formula, symmetry, functional, remark, result
Ga3TiSn2N2, "P3m1, no. 156", DFT-PBEsol, without LO-TO splitting, highest-frequency Γ mode without LO–TO splitting 749 1/cm
MoFeCo4Al2, "R-3m, no. 166", AM05, doubtful: it includes the strain energy of another functional's geometry, formation energy from the elements -0.27 eV atom⁻¹